DFT results

Task: estimate the r2SCAN+rVV10 result for tetragonal (P42/nmc) HfO2 with Ce on 12.5% of the cation sites, with the dopants clustered on neighbouring sites (stress-free, Hf28Ce4O64 cell) (remark: the tetragonal cell is distorted, and is tetragonal only on average; the cell is held, and may deform if free).
Answer: effective polar phonon frequency 161 cm-1

Q: What does r2SCAN+rVV10 give for tetragonal (P42/nmc) ZrO2 with Se on 1.56% of the anion sites (σ = 0, Zr32O63Se supercell) (remark: the tetragonal cell is distorted, and is tetragonal only on average; the cell is held, and may deform if free)?
A: The effective polar phonon frequency is 113 cm-1.

Task: estimate the r2SCAN+rVV10 result for Fe-doped tetragonal (P42/nmc) Hf0.5Zr0.5O2 with Fe on 6.25% of cation sites and compensating vacancies on 1.56% of O sites (zero pressure, one Hf15Zr15Fe2O63 SQS) (remark: the cell is held, and may deform if free).
Answer: effective polar phonon frequency 202 cm-1

Task: estimate the r2SCAN+rVV10 result for lanthanum–gadolinium co-doped tetragonal Hf0.5Zr0.5O2 (P42/nmc), on 3.12% and 3.12% of cation sites respectively, with 1.56% of O sites vacant as compensation (zero pressure, one Hf15Zr15LaGdO63 SQS) (remark: the tetragonal cell is distorted, and is tetragonal only on average; the cell is held, and may deform if free).
Answer: effective polar phonon frequency 225 cm-1

Q: What does r2SCAN+rVV10 give for (Na, Ga)-codoped w-ZnO with Na on 25% and Ga on 25% of cation sites (zero pressure, one Zn24Na12Ga12O48 SQS) (remark: the gap is narrow, which makes responses unsure)?
A: The effective polar phonon frequency (perpendicular to c) is 353 cm-1 and the effective polar phonon frequency (along c) is 354 cm-1.

Task: estimate the r2SCAN+rVV10 result for Al-doped t-HfO2 (P42/nmc) with 6.25% cation substitution, 1.56% charge-compensating and 1.56% uncompensated O vacancies per O site (zero pressure, one Hf30Al2O62 SQS) (remark: the tetragonal cell is distorted, and is tetragonal only on average; the cell is held, and may deform if free).
Answer: effective polar phonon frequency 259 cm-1

Q: What does r2SCAN+rVV10 give for t-phase Hf0.25Zr0.75O2 (space group P42/nmc) with 6.25 cation% Ge (zero pressure, one Zr23Hf7Ge2O64 SQS) (remark: the cell is held, and may deform if free)?
A: The effective polar phonon frequency is 213 cm-1.

Task: estimate the r2SCAN+rVV10 result for t-phase Hf0.5Zr0.5O2 (space group P42/nmc) with 9.38 cation% Si (zero pressure, one Zr15Hf14Si3O64 SQS) (remark: the tetragonal cell is distorted, and is tetragonal only on average; the cell is held, and may deform if free).
Answer: effective polar phonon frequency 210 cm-1

Task: estimate the r2SCAN+rVV10 result for t-phase ZrO2 (space group P42/nmc) with 9.38 cation% Si (zero pressure, one Zr29Si3O64 SQS) (remark: the tetragonal cell is distorted, and is tetragonal only on average; the cell is held, and may deform if free).
Answer: effective polar phonon frequency 239 cm-1

Task: estimate the r2SCAN+rVV10 result for t-phase ZrO2 (space group P42/nmc) with 12.5 cation% Te (zero pressure, one Zr28Te4O64 SQS) (remark: the tetragonal cell is distorted, and is tetragonal only on average; the cell is held, and may deform if free).
Answer: effective polar phonon frequency 186 cm-1